First-principles data

Ba2AcBiO6 in P21/c by HSE → calculated least direct gap 3.86 eV
CsTlHfF6 in P-3 by HSE → calculated least direct gap 7.01 eV
CaBi2Cl2 in R-3m by HSE → calculated least direct gap 1.01 eV
RbMnFeSe3 in Ama2 by r2SCAN+rVV10 → calculated least direct gap 0.72 eV
ordered W0.25Mo0.75O3 in Pm by HSE → calculated least direct gap 3.82 eV
Cs2RbAs in F-43m by r²SCAN → calculated least direct gap 1.51 eV
boron phosphate in Pc by HSE → calculated least direct gap 9.41 eV
vanadium monoxide in Pmmn by HSE → calculated least direct gap 3.59 eV
Cs2Hg6S7 in P42nm by HSE → calculated least direct gap 1.21 eV, calculated band gap with spin-orbit coupling 1.20 eV; vs observed: band gap = 1.65 eV, band gap = 1.64 eV (direct)
Tl2PtO2 in Ibam by r2SCAN+rVV10 → calculated least direct gap 0.34 eV
LuMgBC2 in I-4m2 by r²SCAN → calculated least direct gap 2.16 eV
LuAuTe2 in Pna21 by HSE → calculated least direct gap 1.52 eV